Simulation summary

| Compound | Symmetry | Case | Theory | Remark | Result | lab value |
|---|---|---|---|---|---|---|
| monoclinic CdMnO2 | C2/m, no. 12 | +1.6% uniaxial strain along [100] | PET-OMat-S (machine-learned potential) | doubtful | E_strained − E_unstrained 1.278 meV/atom; uniaxial stress (+ tensile, − compressive) 2.113 GPa | - |
| HgZn3S4 | P3m1 | +1.5% biaxial strain in the (0001) plane | PBE | - | a 3.987 Å; lattice parameter c 12.90 Å; ρ 4.908 g/cm^3; average nearest-neighbor distance ⟨dNN⟩ 2.389 Å; smallest first-neighbour distance of mercury 2.548 Å; maximum distance from Hg to its first-shell neighbors 2.559 Å | - |
| tetragonal TlInI2 | P4/mmm, no. 123 | - | MACE-MPA-0 (machine-learned potential) | - | average volume per atom 39.2 Å³/atom | - |
| orthorhombic Ba2Mn2Sb3Bi | Immm, no. 71 | - | PBE | - | enthalpy of formation -0.53 eV atom⁻¹ | - |
| rhombohedral SbInSeTe2 | R3m, no. 160 | - | PBE+D3(BJ) | - | ρ 6.529 g/cm^3; average nearest-neighbor distance ⟨dNN⟩ 2.931 Å; a 4.184 Å; lattice parameter c 28.73 Å; ⟨d⟩ from the In site to its 6 NNs 2.913 Å | - |
| hexagonal BiNbC2 | P63mc, no. 186 | at 1 GPa | LDA | doubtful: the gap is so narrow that the bands may be inverted | harmonic mean of the directional hole effective masses 0.320 m_0 | - |
| bcc niobium | - | +2% biaxial strain in the (001) plane | optB88-vdW | - | density of states within about 0.2 eV of the Fermi energy 1.555 states/eV per atom; average band velocity magnitude at EF 5.367 10⁵ m/s; ⟨σ∥⟩ (tension positive) 3.828 GPa | - |
| orthorhombic Hf2CoNi3Si4 | C222, no. 21 | -2.25% biaxial strain in the (100) plane, other dimensions held | PBE | - | average nearest-neighbor distance ⟨dNN⟩ 2.342 Å; smallest first-neighbour distance of nickel 2.226 Å; maximum distance from Ni to its first-shell neighbors 2.235 Å | - |
| calcite calcium carbonate | R-3c, no. 167 | - | RPBE | - | theoretical Eg (direct) 4.944 eV | - |
| VNbCN | R3m | - | PBEsol | - | density of states within about 0.2 eV of the Fermi energy 0.417 states/eV per atom; average band velocity magnitude at EF 4.670 10⁵ m/s; intraband plasma frequency ωp (isotropic average) 5.199 eV; in-plane Drude plasma frequency 5.709 eV; ħω_p,c 3.988 eV; orientation-averaged ρλ product 9.201 10⁻¹⁶ Ω m² | - |
| HfZr2TiO8 | C222 | -1.6% uniaxial strain along [001] | PBEsol | without LO-TO splitting | highest optical phonon frequency at Γ 814 cm-1 | - |
| hexagonal Ni7Al2Ge2 | P-6m2, no. 187 | -0.75% biaxial strain in the (0001) plane | MACE-MPA-0 (machine-learned potential) | - | E_strained − E_unstrained 1.719 meV/atom; ⟨σ∥⟩ (tension positive) -2.984 GPa | - |
| hexagonal MnRuAs | P-62m, no. 189 | at 4.5 GPa | LDA | - | magnetization M 1.23 μB per atom | MnRuAs (Fe2P type, P-62m) at ambient pressure: saturation moment per atom = 1.3 μB |
| Sc2GaAl3N6 | Cm | -0.5% uniaxial strain along [100] | PBEsol | - | me* 0.43 m_0 | - |
| tetragonal ordered GeHf0.5Zr0.5O3 | P4mm, no. 99 | - | PBE | - | harmonic mean of the directional hole effective masses 0.743 m_0 | - |
| cubic ordered InSb0.75P0.25 | P-43m, no. 215 | - | PBEsol | - | K0 47 GPa | - |